Simulation summary

LAK on r2SCAN geometries predicts that a Ga atom (bonded to 4 O; 3.67 Å from the defect) at interstitial H (charge +1; as a hydroxyl; nearest metals Ga at 2.3 Å, Ga at 2.6 Å, Ga at 2.7 Å, Ga at 2.7 Å and Ga at 2.9 Å) in amorphous form of Ga2O3 (remark: such values missed their lab check; a learned potential made the glass; the sign means little, as η is near 1) has a C_Q (e²qQ/h) of ⁷¹Ga of 20.5 MHz. PBEsol on r2SCAN geometries predicts that nickel interstitial in amorphous GeS2 (charge state +2, EF at midgap, averaged over the lowest-energy site of each cell) (remark: not checked against measurements; a learned potential made the glass; the guest binds to a flaw of the glass in some cells) has an E_sol vs. bulk Ni of 1.13 eV and a solution energy relative to a free Ni atom of -4.33 eV. B3LYP-D4/C-PCM gives aqueous Si(OH)2-Ge on an edge of a ten-atom cage cut from silicon and capped with H, as on a (100) face, with Si elsewhere (prior to attack on the bond marked by the dash) a Si(central)–Ge(leaving) bond length of 2.400 Å. HSE06 + one-dimensional multiphonon theory predicts that the point defect Cl_P in zincblende GaP in F-43m (spin-polarized, total moment 0 μB at charge state +2 and 1 μB at charge state +1) (remark: one charge is never the lowest (negative U); other routes probably dominate; such values missed their lab check badly, and real capture can be far faster) has an electron capture cross-section σn at room temperature via direct multiphonon emission, defect charge q = +2 before capture of 1e-22 cm², an electron capture cross-section σn at 150 K via direct multiphonon emission, defect charge q = +2 before capture of 1.9e-23 cm², an electron capture cross-section σn at 450 K via direct multiphonon emission, defect charge q = +2 before capture of 7e-22 cm², a nonradiative electron capture coefficient at room temperature, direct multiphonon emission, for a center initially in charge state +2 of 1.9e-15 cm³/s and a local Arrhenius activation energy of the electron-capture cross-section σn at about 300 K, trap charge +2 before capture of 0.10 eV. detailed balance with unit sticking on RPBE//rev-vdW-DF2 gives Ni(dmap)2 adsorbed on Al-terminated Ni2Al3(10-11) (dmap: 1-dimethylamino-2-propoxide) (remark: the same calculation in rev-vdW-DF2 missed its lab check on binding energies) a log10 of the desorption rate constant in s⁻¹ at 200 °C of -17.0, a log10 of the desorption rate constant in s⁻¹ at 300 °C of -10.8 and a log10 of the desorption rate constant in s⁻¹ at 400 °C of -6.4. LDA on r2SCAN+rVV10 geometries predicts that a short-circuited Mo(110)/Hf0.5Zr0.5O2(001)/Mo(110) capacitor with a polar Pca2_1 film (8 cation planes thick, ordered alloy, bcc Mo strained to fit the film, abrupt single-domain model, polarization counted from cubic fluorite, with 1/2 F added for each outermost cation at its top interface, at the bottom electrode) (remark: the same calculation in r2SCAN+rVV10 missed its lab check; includes any change in the interface's bonding) has a change in electron Schottky barrier height on polarization reversal (P away from minus toward the electrode) of 0.00 eV. DFT (PBEsol) gives the band of the O-H stretch of hydrogen-bonded OH bonded to Si (mixed with the O-H stretch of hydrogen-bonded OH bonded to Hf and Si; one mode per cell) at the reacting site after the step O-HfI3* + H2O → O-HfI2(OH)* + HI (earlier: HfI4 binds at O-H and loses I as HI) on α-cristobalite SiO2(101) slab bearing 4.9 single silanols (≡Si-OH) per square nanometer of surface (1.6 nm² surface cell) (remark: such values missed their lab check in r2SCAN+rVV10; the product may have lower forms) a harmonic vibrational frequency of 2980 1/cm. PBEsol ΔSCF on r2SCAN+rVV10 geometries predicts that a Si atom (in a molecule with no bond to the surface; bonded to N and 3 C; one of 2 alike) of intact adsorbed SiMe3(NHSiMe3) on clean (111) surface of iridium (θ = 0.98 nm⁻²) (remark: its lab check passed, but had no case like this; at best metastable, as a reacted form is lower) has a Si 2p3/2 BE (vs. EF, one-point calibration to experiment) of 99.65 eV. hybrid DFT (HSE06) predicts that the point defect Ru_Bi in Aurivillius-phase SrBi2Ta2O9 in Cmc2_1 (Δμi = 0 for all elements, relative to the elemental phases) (remark: a hybrid suits this metal reservoir poorly; not checked against measurements) has a defect formation energy with EF halfway between the VBM and CBM of 1.86 eV, a preferred defect charge q with the electron chemical potential at mid-gap of 1 e, a formation energy (charge +4, Fermi level at VBM) of -3.92 eV, a formation energy (charge +3, Fermi level at VBM) of -3.13 eV, a formation energy (charge +2, Fermi level at VBM) of -1.74 eV and a formation energy (charge +1, Fermi level at VBM) of -0.02 eV. CCSD(T)//ωB97X-D3(BJ) predicts that the gas-phase dissociation SnCl2(NEtMe) → SnCl(NEtMe) + Cl (remark: not checked against measurements) has a BDE at 0 K of 2.10 eV. r2SCAN ΔSCF on HSE06 geometries predicts that a Ga atom (bonded to 3 N at 1.86 to 1.87 Å; 2.4 Å from the defect's centre; 0.8 Å into the GaN from the interface at the Ga face (0001) of GaN) at an N vacancy (charge +3; 1.6 Å into the GaN from the interface at the Ga face (0001) of GaN) in a stack of pseudomorphic Al0.25Ga0.75N on GaN(0001) (remark: atoms' shifts narrowly missed their lab check; one small model of the interface; the alloy is an ordered stand-in; a final state kept from drawing electrons into an empty level) has a Ga 2p core-level shift (CLS) from the mean binding energy inside the GaN in the absence of the defect of 1.85 eV. rev-vdW-DF2//r2SCAN+rVV10 predicts that the ligand transfer F* + CCl4 → Cl* + CFCl3, which hands Cl to a top Hf atom (originally bonded to 5 F and 3 O) on fluorinated monoclinic HfO2(-111), with 18.3 F per nm² (1.31 nm² cell) (remark: r2SCAN+rVV10 missed its lab check on barriers; a lower path may exist; other bonds change too; the product has a lower form; the starting site has a lower form; the surface is metastable, as it has a lower form) has a max_(i<j) (Ej − Ei) along the reaction path, including desorption of 1.44 eV. HSE06 on r2SCAN+rVV10 geometries gives Ruddlesden-Popper Sr4Ti3O10 with 2 La for Sr and 2 Na for Sr in 2 formula units (lowest arrangement found, stress-free, space group Pc) (remark: not checked against measurements; the Ruddlesden-Popper cell can't hold tilts that may lower it; its symmetry isn't settled) a calculated bandgap of 3.69 eV. PBEsol on rescaled r2SCAN geometries predicts that a free-standing (101) nanofilm (thickness 1.32 nm) of tetragonal Pt2Si in I4/mmm (atomic layers: 12, termination: Pt on Si (both faces), unrelaxed first interlayer spacing: 0.82 Å, temperature: 300 K, current direction: [1-1-1]) (remark: not checked against measurements) has a ballistic conductance per unit width of 7.29 G₀/nm, a ballistic conductance per unit cross-sectional area of 0.431 ×10¹⁵ S/m², a Sharvin conductance per unit area relative to the bulk value of 0.530 and a conductivity ratio σ/σ_bulk assuming equal, constant relaxation times of 0.384. PBEsol on HSE06 geometries predicts that an O vacancy with added H and F (charge +2; 0.9 Å into the amorphous InGaZnO4 from the interface; nearest its centre are F at 1.1 Å, Si at 1.7 Å and O at 1.9 Å) in a stack of a-SiO2-coated a-InGaZnO4 (model structure 2) (remark: atoms' shifts narrowly missed their lab check; one small model of the interface) has an initial-state Si 2p BE with the defect minus that without it, for one atom 3.5 Å from the defect center of 0.73 eV, an initial-state O 1s BE with the defect minus that without it, for one atom 3.6 Å from the defect center of 0.66 eV, an initial-state Zn 2p BE with the defect minus that without it, for one atom 3.8 Å from the defect center of 0.84 eV, an initial-state Zn 2p BE with the defect minus that without it, for one atom 4.3 Å from the defect center of 0.78 eV, an initial-state O 1s BE with the defect minus that without it, for one atom 4.3 Å from the defect center of 0.62 eV and an initial-state In 3d BE with the defect minus that without it, for one atom 4.4 Å from the defect center of 0.76 eV. DFT (r2SCAN) gives gallium- and scandium-doped Pca2_1 Hf0.5Zr0.5O2 with the two dopants on 3.12% and 3.12% of the cation sites respectively and 1.56% of the O sites vacant for charge compensation (σ = 0, Hf15Zr15GaScO63 SQS (one configuration), monodomain, direction 1 = longest axis, direction 3 = +P defined from the fluorite structure) (remark: not checked against measurements) a C11 of 344 GPa, a C22 of 390 GPa, a C33 of 393 GPa, a C23 of 129 GPa, a C13 of 102 GPa and a C12 of 134 GPa. PBE0-D3(BJ)/SMD//B3LYP-D4 predicts that the reaction of F⁻ with SiH3-SiH3 in water breaking the Si-Si bond (cluster model of Si) (no added explicit water, 1 mol L⁻¹ etchant, associative reaction path) (remark: this method missed its lab check; the change with temperature is unreliable; rough, as its top isn't a saddle; with so few waters the barrier may be far off) has a log10 of the pseudo-first-order Eyring rate constant per bond in s⁻¹ at 80 °C and 1 mol/L etchant of 6.3. DFT (r2SCAN) predicts that an O atom (bonded to 3 Ga; 2.86 Å from the defect) at an O vacancy holding one H (charge +1; as H on metal; the missing O was bonded to 2 Ga and 1 Zn; nearest metals Zn at 1.6 Å, Ga at 1.7 Å, Ga at 3.1 Å, Ga at 3.1 Å and Ga at 3.3 Å) in amorphous In-Ga-Zn oxide (In:Ga:Zn = 1:4:1) (remark: not checked against measurements; a learned potential made the glass; without the cell's charged background, about 0.2 eV higher per unit of positive charge; with the core hole its sign may differ) has an initial-state O 1s core-level shift (CLS) from the mean O binding energy in the defect-free film of 0.59 eV and an initial-state oxygen 1s core-electron binding energy minus that of the same atom without the defect of -0.08 eV. PBE0-D3(BJ)//ωB97X-D3(BJ) predicts that the gas-phase dissociative ionization e⁻ + TaCl3(NMe2) → TaCl3 + NMe2⁺ (rearranged) + 2 e⁻ (remark: not checked against measurements; a ground state's spin is unsure) has a thermodynamic threshold (T = 0 K) of 9.68 eV. ωB97M-V/SMD//B3LYP-D4 gives the solute Ga(OH)F(H2O)-OGa(OH)2(H2O) in liquid H2O (prior to attack on the bond marked by the dash) a Wiberg bond order between the central Ga and the leaving O of 0.47, an IAO atomic charge at the Ga centre of 1.46 e, an IAO charge on the leaving O of -0.82 e, a highest occupied orbital eigenvalue εH of -11.099 eV and a lowest virtual orbital energy εL (possibly a diffuse state) of 0.247 eV. r2SCAN+rVV10 gives a wurtzite Al0.67Sc0.33N(0001) thin-film capacitor with its top and bottom Au(001) electrodes shorted together (8 cation monolayers, ordered supercell with zigzag chains of the less abundant cation, fcc Au strained to match the film in-plane, atomically abrupt single-domain model, interface at the tail of P) (remark: not checked against measurements) an areal density of contacts between nitrogen in the film and gold in the electrode of 10.9 per nm², a smallest interatomic separation between film-side N and electrode-side Au of 2.13 Å, an average N–Au contact length (N in the film, Au in the electrode) of 2.21 Å, an areal density of contacts between aluminum in the film and gold in the electrode of 4.8 per nm², a smallest interatomic separation between film-side Al and electrode-side Au of 2.91 Å and an average Al–Au contact length (Al in the film, Au in the electrode) of 2.92 Å. DFT (r2SCAN) gives (V_As + N) near the interface of cation-terminated In0.5Ga0.5As(001) with overlying Al2O3 (2.0 Å deep in In0.5Ga0.5As, from interface 1 at its cation-terminated top (001) face bordering Al2O3) (remark: one site in one model; shallow levels aren't counted) a stable charge state q for EF anywhere in the In0.5Ga0.5As band gap of 0.00 e. HSE06 on r2SCAN+rVV10 geometries gives tetragonal P42/nmc HfO2 with Y substituting 12.5% of the cation sites and charge-compensating vacancies on 3.12% of the O sites (film constrained in plane to the (001) net of the polar phase, biaxially strained by -2%, own lowest-energy orientation, alloy modeled by one Hf28Y4O62 SQS) (remark: the same calculation in r2SCAN+rVV10 missed its lab check; the tetragonal cell is distorted, and is tetragonal only on average) an energy difference from the polar Pca2_1 film, E − E_film(Pca2_1) of -16.7 meV per formula unit. HSE06-D3(BJ)//r2SCAN+rVV10 predicts that the ligand transfer F* + AlCl(CH3)2 → Cl* + AlF(CH3)2, which hands Cl to a top Zr atom (originally bonded to 5 F and 3 O; already with 1 Cl in place of as many F) on fluorinated m-ZrO2(-111) with 18.0 F/nm² (1.33 nm² supercell) (remark: not checked against measurements; the ligand ends on another atom; the starting surface has a lower form; the surface is metastable, as it has a lower form) has a ΔE_reaction, most strongly bound state found to noninteracting products of 2.01 eV. HSE06-D3(BJ)//r2SCAN+rVV10 predicts that the reaction OH* + H2S → SH* + H2O (surface group's replacement) on amorphous InGaZnO4 with 6.9 × 10¹⁴ OH groups/cm² (cell area 1.16 nm²) (remark: one patch of a glass that a learned potential made; other bonds change too) has a calculated thin-slab Eg including surface states after reaction and desorption of any gaseous byproduct of 3.31 eV, an E_HOMO (slab, vs. vacuum, after reaction, any gas product removed) of -7.16 eV and a vacuum-aligned lowest empty level of the slab after reaction and purge of any gaseous product of -3.85 eV. B3LYP-D4/C-PCM predicts that the transition state in the aqueous oxidation of the Si-H bond of SiH3-H by H2O2 with HCl (3 further explicit waters, etchant at 1 mol/L, its parts already together, one-step oxidation; at this point: Si-O forms, H-O forms, Si-H breaks, O-O breaks and H transfer) has a Si(central)–H(leaving) bond length of 1.552 Å, an absolute value of the imaginary frequency of 649 1/cm, an incipient Si–O bond length of 1.906 Å and an angle between the incoming and leaving groups at the reaction center of 61 deg. ωB97X-D3(BJ) predicts that gaseous RhH(C2H4)(acac)(CH3) (acac: acetylacetonate) has a molecular dipole moment of 1.56 D. DFT (r2SCAN) predicts that an In atom (bonded to 6 O; 2.49 Å from the defect) at interstitial H (charge -1; as a hydroxyl; nearest metals In at 2.5 Å, In at 2.7 Å, In at 2.8 Å, In at 2.8 Å and In at 3.1 Å) in amorphous In-Zn oxide (In:Zn = 1:1) (remark: such values missed their lab check, which had only other elements; a learned potential made the glass; it may ionize in a larger cell; metals trap two of the electrons, and in HSE06 such forms are almost never as stable as charge +1) has a C_Q(¹¹⁵In) of 189 MHz and an asymmetry parameter η of the electric field gradient tensor of 0.67. r2SCAN with a full core hole predicts that an O atom (of a hydroxyl; neighbours Zn at 1.92 Å (which has 4 O), Zn at 2.11 Å (4 O), Zn at 2.21 Å (4 O); H at 0.976 Å; 0.98 Å from the defect) at interstitial H (charge +1; as a hydroxyl; nearest metals Zn at 2.4 Å, Zn at 2.4 Å, Zn at 2.4 Å, Zn at 2.7 Å and Ga at 2.7 Å) in amorphous gallium zinc oxide with an atomic Ga:Zn ratio of 1:1 (broadening of 1 eV, energy axis shifted so the ZnO peak matches experiment) (remark: such values missed their lab check; a learned potential made the glass) has an O K-edge absorption onset at a cross section of 0.25 Mb of 533.64 eV, an O K-edge XAS centroid (528–548 eV) of 539.20 eV, an O K-edge NEXAFS peak position (1st of 2) of 535.9 eV and an energy of the 2nd of 2 peaks in the O K-edge XANES of 538.6 eV. optB86b-vdW on r2SCAN geometries gives Ir_i migration in tetragonal Ta4N5 in I4/m (remark: not checked against measurements) a migration barrier Em (∥ [001]) of 4.60 eV, an upper-bound activation energy for migration in three dimensions of 4.67 eV and a solution energy at the highest saddle point, relative to bulk Ir of 8.85 eV. hybrid DFT (HSE06) predicts that Mg on Al's site next to Mg on Al's site in wurtzite AlN in P63mc (charge 0, spin 1, about Cs symmetry, nucleus: Al with 4 N at 1.87 to 1.91 Å, 4.43 Å from the atom with the most spin, mean of 2 alike) (remark: the isotropic part lacks core polarization) has an aluminum-27 A-tensor principal value closest to zero of -11.5 MHz, a principal ²⁷Al hyperfine coupling of second-largest magnitude of -13.0 MHz and a largest-magnitude principal value of the ²⁷Al hyperfine tensor of -13.5 MHz. harmonic transition-state theory on RPBE//rev-vdW-DF2 gives the reaction Al(CH3)2Cl* → Al(CH3)2* + Cl* on Al-terminated Al3Ti(110) precovered with 10.0 Cl per nm² (supercell area of 1.4 nm²) (remark: the surface itself rearranges; the layer rearranges into a lower form than its reference; an adsorbed state may be short-lived; counts from the reactant's rearranged layer; may include a further rebuilding of the surface; may be too fast, as any rise to the separated fragments isn't counted; the reactant is unbound in this method, so this means little) a log10 of the forward rate coefficient in s⁻¹ at 200 °C of 11.8, a log10 of the forward rate coefficient in s⁻¹ at 300 °C of 11.9 and a log10 of the forward rate coefficient in s⁻¹ at 400 °C of 12.0.